First-principles data

CaMgNiF6 in P-31c, trigonal, for T = 600 K / r2SCAN+U / phonon thermal conductivity along the a axis 4.1 W/mK / b-direction phonon thermal conductivity k_ph 4.1 W/mK / κ_ph ∥ c 2.9 W/mK
Y2NBr2Cl in C2/m, at 300 K / r2SCAN+rVV10 / phonon thermal conductivity in the a direction inside one 100 nm grain 0.93 W/mK / lattice thermal conductivity κ_L of an individual 100 nm crystallite along the b axis 5.2 W/mK / intragrain lattice thermal conductivity along c for a grain size of 100 nm 1.5 W/mK
K2CoF4 in C2/m, monoclinic / r2SCAN+U / average on-site force constant of K 43 N/m / average on-site force constant of Co 229 N/m / average on-site force constant of F 81 N/m
CdSiSb2 in I-42d, tetragonal / r2SCAN+rVV10 / square root of the c-axis mean-square displacement (MSD) of Cd at 298 K 0.146 Å / square root of the mean-square displacement (MSD) of Cd along an axis normal to c at 298 K 0.138 Å / square root of the c-axis mean-square displacement (MSD) of Si at 298 K 0.104 Å / square root of the mean-square displacement (MSD) of Si along an axis normal to c at 298 K 0.108 Å / square root of the c-axis mean-square displacement (MSD) of Sb at 298 K 0.117 Å / square root of the mean-square displacement (MSD) of Sb along an axis normal to c at 298 K 0.110 Å
CaMg3O4 in Cmmm, orthorhombic / r2SCAN / average on-site force constant of Ca 241 N/m / average on-site force constant of Mg 153 N/m / average on-site force constant of O 172 N/m
Na3BS3 in C2/c, holes / r2SCAN+SOC / absolute Seebeck coefficient S(T = 300 K) at doping level N = 1e+18 cm⁻³ 714 μV/K / absolute Seebeck coefficient S(T = 300 K) at doping level N = 1e+19 cm⁻³ 516 μV/K / absolute Seebeck coefficient S(T = 300 K) at doping level N = 1e+20 cm⁻³ 320 μV/K / absolute Seebeck coefficient S(T = 300 K) at doping level N = 1e+21 cm⁻³ 143 μV/K
NdZnSbO in P4/nmm, tetragonal / HSE06 / Seebeck coefficient along a at zero doping and T = 600 K -85 μV/K / Seebeck coefficient along a at zero doping and T = 900 K 8 μV/K / Seebeck coefficient S_c of the undoped material at 600 K -19 μV/K / Seebeck coefficient S_c of the undoped material at 900 K -54 μV/K
Ra2MnCl6 in P21/c / r2SCAN+U+rVV10 / specific heat at constant volume at 298 K 0.300 J/g·K
RbF·H2O in Pnma, orthorhombic, electrons / r2SCAN+SOC / absolute Seebeck coefficient S(T = 600 K) at doping level N = 1e+18 cm⁻³ -496 μV/K / absolute Seebeck coefficient S(T = 600 K) at doping level N = 1e+19 cm⁻³ -300 μV/K / absolute Seebeck coefficient S(T = 600 K) at doping level N = 1e+20 cm⁻³ -125 μV/K
xenotime YPO4 in I4_1/amd, tetragonal / r2SCAN / average on-site force constant of Y 252 N/m / average on-site force constant of P 1010 N/m / average on-site force constant of O 341 N/m
BaCu(PO4)F in P2_12_12_1, orthorhombic, for T = 300 K / r2SCAN / frequency at 50% cumulative lattice thermal conductivity 44 cm-1 / frequency at 90% cumulative lattice thermal conductivity 127 cm-1
YIn3S6 in P2_1/m, monoclinic / r2SCAN / centre of the most intense infrared absorption band 179 cm-1 / integrated molar absorption coefficient of the strongest IR band 1221 km/mol / infrared intensity sum 5145 km/mol / highest longitudinal-optic (LO) polar mode frequency 345 cm-1
TiNb3Ir4 in P4/mmm, tetragonal / PBEsol+SOC / energy below which phonons contribute half of the electrical resistivity at 77 K 8.3 meV
Ca2BiZrO6 in R3, rhombohedral / r2SCAN / F_vib(50 K) 54 meV per atom / F_vib(100 K) 52 meV per atom / F_vib(200 K) 42 meV per atom / F_vib(298 K) 24 meV per atom / F_vib(600 K) -72 meV per atom / F_vib(1000 K) -257 meV per atom
Ti4Ru5Zn in P4/mmm / r2SCAN / electrical resistivity along the a axis at 300 K 12 uOhm cm / resistivity parallel to c at 300 K 13 uOhm cm
olivine-type Mg2SiS4, for T = 600 K / r2SCAN / phonon thermal conductivity along the a axis 1.8 W/mK / b-direction phonon thermal conductivity k_ph 2.3 W/mK / κ_ph ∥ c 3.4 W/mK